According to r2SCAN+U+rVV10, CrI2·2H2O [C2/m] has an electrons per atom (filled shells, Cr 3d) of 4.5, a band centre from the valence band top (filled shells, Cr 3d) of -2.16 eV, an electrons per atom (filled shells, O 2p) of 5.0, a band centre from the valence band top (filled shells, O 2p) of -7.18 eV, an electrons per atom (filled shells, H 1s) of 0.4 and a band centre from the valence band top (filled shells, H 1s) of -9.58 eV.

According to DFT-r2SCAN, GdAuIn [P-62m, #189] has an electrons per atom (filled shells, In 5s) of 1.2, a band centre from the Fermi level (filled shells, In 5s) of -5.95 eV, an electrons per atom (filled shells, In 5p) of 2.4 and a band centre from the Fermi level (filled shells, In 5p) of -2.73 eV.

At the DFT-r2SCAN level, Li2LaNpO6 [R-3, #148] shows an electrons per atom (filled shells, Np 5f) of 3.5, a band centre from the valence band top (filled shells, Np 5f) of -1.87 eV, an electrons per atom (filled shells, O 2p) of 4.7 and a band centre from the valence band top (filled shells, O 2p) of -1.82 eV.

According to r2SCAN+rVV10, Tl2AuSbBr6 [P1, #1] has an electrons per atom (filled shells, Tl 6s) of 2.0, a band centre from the valence band top (filled shells, Tl 6s) of -4.10 eV, an electrons per atom (filled shells, Tl 6p) of 0.8, an electrons per atom (filled shells, Au 5d) of 9.6, a band centre from the valence band top (filled shells, Au 5d) of -2.80 eV and an electrons per atom (filled shells, Sb 5s) of 2.0.

At the DFT-r2SCAN level, CaC2-type YC2 shows an electrons per atom (filled shells, Y 4d) of 1.8, a band centre from the Fermi level (filled shells, Y 4d) of -4.38 eV, an electrons per atom (filled shells, C 2p) of 3.1 and a band centre from the Fermi level (filled shells, C 2p) of -5.14 eV.

At the DFT-r2SCAN level, PdAgAuSn2 [P4/nmm] shows an electrons per atom (filled shells, Sn 5s) of 1.6, a band centre from the Fermi level (filled shells, Sn 5s) of -7.15 eV, an electrons per atom (filled shells, Sn 5p) of 2.5 and a band centre from the Fermi level (filled shells, Sn 5p) of -3.64 eV.

At the DFT-r2SCAN level, RhPdSb [P4/nmm, #129] shows an electrons per atom (filled shells, Sb 5p) of 3.2 and a band centre from the Fermi level (filled shells, Sb 5p) of -4.38 eV.

According to DFT-r2SCAN, Y2CuSn [P21/m, #11] has an electrons per atom (filled shells, Sn 5p) of 3.4 and a band centre from the Fermi level (filled shells, Sn 5p) of -2.25 eV.

According to DFT-r2SCAN, ScAlSi2 [I-4m2, #119] has an electrons per atom (filled shells, Sc 3d) of 2.3, a band centre from the Fermi level (filled shells, Sc 3d) of -2.84 eV, an electrons per atom (filled shells, Al 3p) of 2.1, a band centre from the Fermi level (filled shells, Al 3p) of -5.16 eV, an electrons per atom (filled shells, Si 3p) of 2.8 and a band centre from the Fermi level (filled shells, Si 3p) of -4.11 eV.

According to r2SCAN+rVV10, RaCaBr4 [P2/c, #13] has an electrons per atom (filled shells, Br 4p) of 5.8 and a band centre from the valence band top (filled shells, Br 4p) of -1.16 eV.

At the DFT-r2SCAN level, Sc6Mg5Sb [Cmmm] shows an electrons per atom (filled shells, Sc 3d) of 2.1, a band centre from the Fermi level (filled shells, Sc 3d) of -1.10 eV, an electrons per atom (filled shells, Sb 5s) of 1.6, a band centre from the Fermi level (filled shells, Sb 5s) of -10.23 eV, an electrons per atom (filled shells, Sb 5p) of 4.1 and a band centre from the Fermi level (filled shells, Sb 5p) of -3.54 eV.

According to r2SCAN+rVV10, CsGd2Ag3Te5 [Cmcm, #63] has an electrons per atom (filled shells, Cs 5p) of 6.0, a band centre from the valence band top (filled shells, Cs 5p) of -8.67 eV, an electrons per atom (filled shells, Ag 4d) of 9.9, a band centre from the valence band top (filled shells, Ag 4d) of -4.27 eV, an electrons per atom (filled shells, Gd 5d) of 1.9 and an electrons per atom (filled shells, Gd 4f) of 7.1.

At the r2SCAN+rVV10 level, CsLiBr2 [P4/nmm] shows an electrons per atom (filled shells, Cs 5p) of 6.0, a band centre from the valence band top (filled shells, Cs 5p) of -6.62 eV, an electrons per atom (filled shells, Br 4p) of 5.8 and a band centre from the valence band top (filled shells, Br 4p) of -1.07 eV.

According to r2SCAN+rVV10, In2Se5 [C2/c, #15] has an electrons per atom (filled shells, In 5s) of 1.0, a band centre from the valence band top (filled shells, In 5s) of -5.86 eV, an electrons per atom (filled shells, In 5p) of 1.5, an electrons per atom (filled shells, Se 4p) of 4.3 and a band centre from the valence band top (filled shells, Se 4p) of -2.61 eV.

According to DFT-r2SCAN, Pt2TlSn [Pmmn, #59] has an electrons per atom (filled shells, Pt 5d) of 9.0, a band centre from the Fermi level (filled shells, Pt 5d) of -3.37 eV, an electrons per atom (filled shells, Tl 6s) of 1.5, a band centre from the Fermi level (filled shells, Tl 6s) of -6.44 eV, an electrons per atom (filled shells, Tl 6p) of 1.8 and a band centre from the Fermi level (filled shells, Tl 6p) of -3.51 eV.

According to DFT-r2SCAN, Y11Ir4In9 [Cmmm] has an electrons per atom (filled shells, Y 4d) of 2.1, a band centre from the Fermi level (filled shells, Y 4d) of -2.19 eV, an electrons per atom (filled shells, Ir 5d) of 8.1, a band centre from the Fermi level (filled shells, Ir 5d) of -2.42 eV, an electrons per atom (filled shells, In 5s) of 1.1 and a band centre from the Fermi level (filled shells, In 5s) of -5.85 eV.